r2SCAN+rVV10 run on CdTe(110)/tetragonal BaTiO3(110) interface finished: W_sep = 0.554 J/m^2, shortest film–substrate distance = 2.18 Å, dipole potential step across the interface = 0.423 eV
r2SCAN+rVV10 run on Nb2C(100)/ScBO3(10-14) interface (remark: this method failed a lab check: work of separation) finished: W_sep = 1.65 J/m^2
r2SCAN+rVV10 with HSE06 band edges run on Sr2Si(001) on top of Ta3N5(001) finished: valence band discontinuity ΔEv (positive if higher in the film) = 2.03 eV, conduction band discontinuity ΔEc (positive if higher in the film) = 0.584 eV
r2SCAN+rVV10 run on Cmcm Pd3S(110) on P63/mcm Zr5Si3(10-10) finished: W_sep = 4.63 J/m^2, shortest film–substrate distance = 2.28 Å, work function difference (film minus the substrate) = 1.38 eV
r2SCAN+rVV10 run on SiSb2Te4 homobilayer (remark: this method failed a lab check: work of separation) finished: work of separation W_sep = 0.343 J/m^2
r2SCAN+rVV10 run on Pm-3m YAg(100) on P43212 ZnP2(001) finished: shortest film–substrate distance = 2.81 Å, dipole potential step across the interface = -0.345 eV
r2SCAN+rVV10 with HSE06 band edges run on SrAgP(0001) on top of WSe2(0001) finished: valence band discontinuity ΔEv (positive if higher in the film) = 1.17 eV, conduction band discontinuity ΔEc (positive if higher in the film) = 0.702 eV
r2SCAN+rVV10 run on P-421m AgYTe2(100) on Pnma SnSe(100) finished: W_sep = 0.221 J/m^2, shortest film–substrate distance = 3.59 Å, dipole potential step across the interface = -0.00937 eV
r2SCAN+rVV10 with HSE06 band edges run on GdGaO3(100) on top of Lu2O3(110) (remark: 4f levels left out) finished: valence band discontinuity ΔEv (positive if higher in the film) = -1.41 eV, conduction band discontinuity ΔEc (positive if higher in the film) = -1.30 eV
r2SCAN with hybrid band edges run on Nb0.8Sc0.2O2.3–4H-SiC interface (remark: a learned potential made the glass) finished: ΔEv (barrier for holes) = 2.32 eV
r2SCAN+rVV10 run on R-3m Bi(01-12) on R-3m Ba3V2O8(0001) (remark: this method failed a lab check: work of separation) finished: W_sep = 0.331 J/m^2
r2SCAN+rVV10 run on TaNi2(001)/BaGeF6(11-20) interface (remark: this method failed a lab check: work of separation) finished: W_sep = 0.512 J/m^2
r2SCAN+rVV10 with HSE06 band edges run on hexagonal CuAlO2(10-10) on top of Ge(100) finished: valence band discontinuity ΔEv (positive if higher in the film) = -1.97 eV, conduction band discontinuity ΔEc (positive if higher in the film) = 0.865 eV
r2SCAN+rVV10 run on Fm-3m Au(110) on Cmcm BaZnOS(011), fit 3 finished: shortest film–substrate distance = 2.42 Å, dipole potential step across the interface = 1.48 eV
r2SCAN+rVV10 with HSE06 band edges run on P6422 TaSi2(0001) on I222 Ag2BaSnSe4(010) (remark: this method failed a lab check: a barrier's change between two metals on one substrate) finished: n-type Schottky barrier height = 0.640 eV, p-type Schottky barrier height = 0.232 eV
r2SCAN+rVV10 with HSE06 band edges run on SiO2(001) (P4_12_12) on top of LiZnN(100), fit 2 finished: valence band discontinuity ΔEv (positive if higher in the film) = -4.48 eV, conduction band discontinuity ΔEc (positive if higher in the film) = 1.18 eV